r²SCAN+rVV10 predicts that La₄SiBiSe₂ (space group P2/m, no. 10) has a formation energy per atom of -1.66 eV per atom.

r²SCAN predicts that Sn₂Ni₉Sb (space group P4/mmm, no. 123) has a formation energy per atom of -0.12 eV per atom.

r²SCAN gives Mn2Ni9Zn (space group P4/mmm) a formation energy per atom of -0.17 eV per atom.

r²SCAN predicts that Sn₃InIr₄La₂ (space group P4̄m2, no. 115) has a formation energy per atom of -0.65 eV per atom.

r²SCAN gives Ba2Rh5Ga4 (space group Fmmm) a formation energy per atom of -0.67 eV per atom.

r²SCAN predicts that Ca2Os3B5 (space group C2) has a formation energy per atom of -0.44 eV per atom.

r²SCAN predicts that Lu2Co12P7 (space group P-6) has a formation energy per atom of -0.73 eV per atom.

r²SCAN gives Na7O2Br3 (space group I4/mmm) a formation energy per atom of -1.60 eV per atom.

r²SCAN gives MgHfCo2 (space group Fm-3m) a formation energy per atom of -0.15 eV per atom.

r²SCAN predicts that PbPtPd₂ (space group P4/mmm, no. 123) has a formation energy per atom of -0.27 eV per atom.

r²SCAN+rVV10 predicts that Dy₂PmNa₃Te₆ (space group C2/m, no. 12) has a formation energy per atom of -1.57 eV per atom.

r²SCAN+rVV10 gives C₁₄H₁₈Cl₄ (space group P2₁/c, no. 14) a formation energy per atom of -0.17 eV per atom.

r²SCAN predicts that ordered Hf₀.₅Zr₀.₅Cu₃ (space group R3̄, no. 148) has a formation energy per atom of -0.10 eV per atom.

r²SCAN predicts that Ca3Au2Ga4 (space group C2/m) has a formation energy per atom of -0.70 eV per atom.

r²SCAN+rVV10 gives Ag₂ZrFr₂Po₄ (space group C222, no. 21) a formation energy per atom of -0.70 eV per atom.

r²SCAN gives Sr7V4Te12O41 (space group P-1) a formation energy per atom of -2.00 eV per atom.

r²SCAN gives Al₄GeS₄ (space group Pa3̄, no. 205) a formation energy per atom of -0.97 eV per atom.

r²SCAN+U gives RhCrCa₂O₆ (space group P2₁/c, no. 14) a formation energy per atom of -2.31 eV per atom.

r²SCAN+rVV10 predicts that C₈H₁₆Br₂S₂Se (space group C2/c, no. 15) has a formation energy per atom of -0.16 eV per atom.

r²SCAN predicts that Al₄PdIrY₂ (space group Amm2, no. 38) has a formation energy per atom of -0.88 eV per atom.

r²SCAN predicts that CoNiZn2 (space group Cmmm) has a formation energy per atom of -0.09 eV per atom.

r²SCAN+rVV10 predicts that RhV3Te8 (space group C2/m) has a formation energy per atom of -0.44 eV per atom.

r²SCAN gives ordered Cs₀.₅Rb₁.₅ZnH₄ (space group P3̄m1, no. 164) a formation energy per atom of -0.28 eV per atom.

r²SCAN gives Au₄Sc₃ (space group I4/mmm, no. 139) a formation energy per atom of -0.78 eV per atom.